Calculated properties

Rh in place of one Si atom 3.0 Å below the Co/Si-terminated CoSi(100) surface; r2SCAN+rVV10 on rescaled rev-vdW-DF2 geometries (remark: the same calculation in rev-vdW-DF2 missed its lab check on pure metals; the slab may have a lower magnetic state); E_segr from a like site at 4.4 Å depth to this site (negative if exothermic): -0.07 eV
hafnium metal (Hf) (P6_3/mmc), Co_Hf at the (0001) I2 stacking fault; PBEsol on r2SCAN geometries (remark: not checked against measurements; a lower structure may be missing; this method finds another magnetic state); E_seg at the site nearest the fault plane, negative for binding: 0.108 eV; segregation energy at the lowest-energy site near the fault (negative = bound): -0.156 eV
aluminium nitride (AlN) (F-43m), Ge_N at the (111) intrinsic stacking fault, charge -1; r2SCAN (VASP) (remark: not checked against measurements; uncertain by about 0.02 eV from the potential step across the fault); dopant segregation energy at the site closest to the fault plane, taken from the side of the polar fault with the lower dopant energy, negative values meaning segregation is favored: 0.509 eV; dopant segregation energy at the most favorable site near the fault, taken from the side of the polar fault with the lower dopant energy, negative values meaning segregation is favored: 0.082 eV
osmium (Os) (P6_3/mmc), In_Os at the (0001) I2 stacking fault; PBEsol on r2SCAN geometries (remark: not checked against measurements; the reference site may not be converged); E_seg at the site nearest the fault plane, negative for binding: -0.934 eV
Sn_Ti in the outermost atomic layer of Ti(0001); RPBE on rescaled rev-vdW-DF2 geometries (remark: the same calculation in rev-vdW-DF2 missed its lab check on pure metals; magnetic, but relaxed without spin; reference state: magnetic, but relaxed without spin); E_segr from a like site at 4.5 Å depth to this site (negative if exothermic): -1.24 eV
Pt (Fm-3m), Re on Pt's site at the coherent twin boundary on (111); RPBE on r2SCAN geometries (remark: not checked against measurements; the reference site may not be converged); E_seg at the site nearest the fault plane, negative for binding: -0.059 eV
copper incorporated at one Al lattice site 2.9 Å beneath the NiAl(100) surface (Al-terminated); BEEF-vdW on rescaled rev-vdW-DF2 geometries (remark: the same calculation in rev-vdW-DF2 missed its lab check on pure metals); E_segr from a like site at 5.7 Å depth to this site (negative if exothermic): -0.21 eV
HfN (Fm-3m), Ru on Hf's site at the coherent twin boundary through the cations on (111); r2SCAN (remark: not checked against measurements; the reference site may not be converged; a lower structure may be missing); E_seg at the site nearest the fault plane, negative for binding: -0.068 eV; Δγ per 1% of sites (dilute random solution estimate): 17.2 mJ/m²